Calculated properties

crystal, space group, system, functional, remark, theoretical bandgap energy [eV]
CdPb4SSe4, I-4m2, cell parameters taken from CdHg4SSe4, DFT (PBEsol), -, 0.00
ordered Mg0.5Cd0.5Te, P-4m2, under biaxial strain of -1.2% in the (001) plane, evGW0@r²SCAN, -, 2.81
AgPdZr, I4mm, -, HISS, -, 0.00
Ag5Sn, R32, +3.6% biaxial strain in the (10-10) plane, r²SCAN+D3(BJ)-ATM, -, 0.00
YIrZn, Cmcm, -, HSE06 hybrid DFT, -, 0.00
InGa2As3, C222, on the lattice of InGa2P3, AM05, -, 0.70
CdHg2Te6Zn3, P3m1, -, vdW-DF-cx, -, 0.17
InSnSb, P63mc, +1.2% uniaxial strain along [0001], HSE06 hybrid DFT, -, 0.00
OS2Sr3, P-3m1, -, HSE06 hybrid DFT, -, 3.46
HfO6SnTi, P312, -, DD-r²SCANH+SOC, -, 4.34
Al3Au5, Cmmm, -, HSE06 hybrid DFT, -, 0.00
AuGeAs, R3m, -, DFT-LDA, -, 0.35
BiCu4Pd, F-43m, cell parameters taken from PdCu4Sb, HSE06 hybrid DFT, -, 0.00
CdMgMoO6Sr, F-43m, -, HSE06 hybrid DFT, -, 1.87
In3Al2AsSb4, R3m, -, HSE06 hybrid DFT, -, 0.33
ordered CuAlSe0.5S0.5Te, C2, uniaxial [010] strain of -1.5%, optB88-vdW, -, 0.73
F6PdSr, Fm-3m, under biaxial strain of +2% in the (001) plane, HSE06 hybrid DFT, -, 4.46
SrSc3Zn2, P4/mmm, -, HSE03+SOC, -, 0.00
Al3BP3N, Pmm2, -, BEEF-vdW, -, 0.52
CuAgGeS2Te, Cm, -1.5% biaxial strain in the (010) plane, N12, -, 0.44
CdLa2O2, Fmmm, -, HSE06 hybrid DFT, -, 0.00
Br2Cl2ORbV, C2, -, HSE06 hybrid DFT, doubtful: it relaxed to a cell whose proportions differ from the given one's by over 8%, 2.14
In3GaAl2N6, P3m1, -, SCAN0, -, 2.45
Ba2GdTaO6 (barium gadolinium tantalate), Fm-3m, cell parameters taken from Ba2ScTaO6, DD-r²SCANH, -, 5.41